Simulation summary

CaGeO3 perovskite (space group Pnma)
functional: DFT-r2SCAN
computed E_gap: 2.88 eV

monoclinic Bi₄TeS₅ (space group P2/m)
functional: HSE06 with spin-orbit coupling
computed E_gap: 0.56 eV

trigonal Bi₁₁GdGe₁₂Te₃₆ (space group P3)
functional: DFT-HSE06
computed E_gap: 0.78 eV

K2Gd2Y2O3NI5 (space group C2/m)
functional: HSEsol
computed E_gap: 2.35 eV

orthorhombic AlLi₂NaS₃ (space group Pnma)
functional: HSE06+D3
computed E_gap: 4.94 eV

Ag2ZnSiS4 (space group I-4)
functional: DFT-HSE06
computed E_gap: 2.83 eV
measured: Ag2ZnSiS4 (monoclinic, Pc): band gap = 3.28 eV (direct)

triclinic Ca₁₅MgSe₁₆O₄₈ (space group P1)
functional: r2SCANh
computed E_gap: 5.53 eV

SrPbGaTaO6 (space group R3)
functional: DFT-HSE06
computed E_gap: 4.65 eV

triclinic VAlO₄ (space group P1̄)
functional: DFT-HSE06
computed E_gap: 4.72 eV

orthorhombic InLaSrSeS₃ (space group Pnma)
functional: r2SCAN+rVV10
computed E_gap: 1.83 eV

ReAsS (space group Pmn21)
functional: DFT-HSE06
computed E_gap: 0.00 eV

rhombohedral Nb₁₄InLi₁₃O₂₈ (space group R3)
functional: DFT-r2SCAN
computed E_gap: 1.39 eV

In7Te10 (space group R32)
functional: DFT-HSE06
computed E_gap: 1.72 eV

CaMg2AsP (space group P21/m)
functional: DFT-HSE06
computed E_gap: 2.00 eV

MnFeOs3 (space group Cmcm)
functional: DFT-r2SCAN
computed E_gap: 0.00 eV

Pb3Zr2TiO12 (space group Pc)
functional: DD-RSH-CAM with spin-orbit coupling
computed E_gap: 2.16 eV

SbS2 (space group P-1)
functional: r2SCAN+rVV10
computed E_gap: 1.13 eV

hexagonal Ca₂BaH₅F (space group P6̄2m)
functional: DFT-HSE06
computed E_gap: 4.18 eV

cubic Pd₆DyNaO₈ (space group Pm3̄)
functional: DFT-HSE06
remark: 4f levels left out
computed E_gap: 0.47 eV

monoclinic GaSi₃Sb (space group Cc)
functional: HSE06 with spin-orbit coupling
computed E_gap: 0.82 eV

monoclinic SnAlInZnN₄ (space group Pc)
functional: DD-RSH-CAM with spin-orbit coupling
computed E_gap: 2.43 eV

monoclinic MgBi₄S₇ (space group C2/m)
functional: HSE06 with spin-orbit coupling
computed E_gap: 0.94 eV

monoclinic InBiK₂S₄ (space group P2/c)
functional: DD-r2SCANH with spin-orbit coupling
computed E_gap: 2.58 eV

Sc24GeTe12S23 (space group Pmm2)
functional: HSEsol
computed E_gap: 0.80 eV

α-PbO2-type GeO₂
functional: DFT-HSE06
computed E_gap: 4.07 eV
measured: GeO2 (rutile, P42/mnm): band gap = 4.68 eV

tetragonal Ti₂Mn₆N₇ (space group P4/mmm)
functional: DFT-r2SCAN
computed E_gap: 0.00 eV

cubic MgBa₃Si₂O₈ (space group Fd3̄)
functional: DFT-r2SCAN
computed E_gap: 2.34 eV

L11 CuNi
functional: DFT-r2SCAN
computed E_gap: 0.00 eV

H-type La₂Si₂O₇
functional: DFT-HSE06
computed E_gap: 6.76 eV

tetragonal Pt₂Rh₂Li₂GeSi (space group P4̄m2)
functional: DFT-r2SCAN
computed E_gap: 0.00 eV

monoclinic HgAgLaCaO₄ (space group P2/m)
functional: DD-r2SCANH with spin-orbit coupling
computed E_gap: 4.36 eV

Li2GaAlSi4As8 (space group P-4)
functional: DFT-HSE06
computed E_gap: 1.44 eV